compound  case  experimental value  method  remark  result
electron-impact fragmentation of Mo(CO)5(OH2) gas into the anion Mo(CO)5⁻ and the cation H2O⁺  -  -  B2GP-PLYP-D3(BJ)//ωB97X-D3(BJ)  not checked against measurements  thermochemical threshold energy at 0 K 11.35 eV
the reaction CH3CH2CHCH2* → CH3CHCHCH2* + H* on Ru(10-11)  -  -  harmonic transition-state theory on r²SCAN+rVV10//rev-vdW-DF2  the same calculation in rev-vdW-DF2 missed its lab check on barriers  log10 of the forward rate constant in s⁻¹ (200 °C) 12.5; log10 of the forward rate constant in s⁻¹ (300 °C) 12.6; log10 of the forward rate constant in s⁻¹ (400 °C) 12.7; log10 of the backward rate constant in s⁻¹ (300 °C, per site at unit coverages) 5.7; log10 of the reaction probability per collision from the gas (300 °C) 0.0
elementary step cyclo[CH2CH2CH2CH2CH2]* → cyclo[CH2CH2CH2CH2CH]* + H* on the Ni(111) surface  -  -  harmonic transition-state theory on r²SCAN+rVV10//rev-vdW-DF2  the same calculation in rev-vdW-DF2 missed its lab check on barriers  log10 of the forward rate constant in s⁻¹ (200 °C) 4.5; log10 of the forward rate constant in s⁻¹ (300 °C) 5.9; log10 of the forward rate constant in s⁻¹ (400 °C) 6.8; log10 of the backward rate constant in s⁻¹ (300 °C, per site at unit coverages) 6.6; log10 of the reaction probability per collision from the gas (300 °C) -4.4
Cu(111) with an adatom  reaction Cu(Me2amd)* → Cu(Me2amd)(g) (Me2amd = N,N'-dimethylacetamidinate) at the added Cu atom (originally bonded to 3 Cu), 1.37 nm² cell  -  rev-vdW-DF2//r²SCAN+rVV10  not checked against measurements  desorption energy of the etch product 2.96 eV
D022 Al3Ta  -  formation enthalpy -95.3 kJ/mol, or -0.247 eV/atom (298 K, Knudsen effusion mass spectrometry)  rev-vdW-DF2  -  energy of formation -0.32 eV per atom
gaseous Cu(tfac)  tfac: trifluoroacetylacetonato  -  PBE0-D3(BJ)  -  dipole moment 3.09 D; HOMO energy -6.44 eV; theoretical HOMO-LUMO gap 4.51 eV; zero-point energy 235.8 kJ/mol; standard entropy at 298 K 440 J/(mol K); harmonic wavenumber of the strongest infrared band 1320 cm-1
acetic acid adsorbed on amorphous SiO2 with 4.1 F per nm²  molecularly adsorbed at 0.69 per nm²  -  rev-vdW-DF2//r²SCAN+rVV10  not checked against measurements; one small patch, and a learned potential made the glass; the surface is metastable, as it has a lower form  adsorption energy (negative if bound) -0.51 eV
Mo(NH2)Cl* → Mo(NH2)* + Cl* on the Mo/N-terminated β-Mo2N(001) surface  -  -  rev-vdW-DF2  -  Mo-Cl distance in the transition state (breaking bond) 3.07 Å; magnitude of the transition state's imaginary frequency (rigid slab) 88 cm-1; net Bader charge on the adsorbate in the transition state -0.60 e; zero-point correction to the forward barrier -0.02 eV
aqueous [GaF(H2O)5]²⁺ ion  octahedral, S = 0  -  ωB97M-V/SMD//B3LYP-D4 with no outer waters  -  HOMO energy -12.729 eV; LUMO energy (may be a diffuse state) 0.153 eV; continuum solvation energy -1029.3 kJ/mol; dipole moment (about the center of mass) 10.95 D
Ir(acac) adsorbed on Ir(211)  acac: acetylacetonate  -  r²SCAN+rVV10//rev-vdW-DF2  the same calculation in rev-vdW-DF2 missed its lab check  formation energy (against Ir(s), CH4(g), H2O(g) and H2(g)) 4.14 eV
gallium substituting for a single nickel atom 0.7 Å beneath the nickel-terminated (100) surface of delta-Ni2Si  c > a > b cell setting, Ga does not stay on the site when relaxed  -  RPBE on rescaled rev-vdW-DF2 geometries  the same calculation in rev-vdW-DF2 missed its lab check on pure metals; the clean slab may be magnetic  substitution energy (Ga taken from gaseous GaH3 minus 3/2 H2, Ni returned to ferromagnetic solid Ni) -1.13 eV
Si(100)(2×1)-Cl, one Cl atop each dimer atom  etch step (*Ge)(*Si)(*SiCl)SiCl + Cl2(g) → (*Ge)(*Si)SiCl2 + *SiCl2 (Cl2 breaking the Si-Si dimer bond; Ge in place of one of the site's Si neighbours), 1.18 nm^2 surface supercell  -  r²SCAN+rVV10  not checked against measurements  adsorption energy before reaction (negative if bound) -0.18 eV; reaction energy (from the separated reactants to the product) -1.66 eV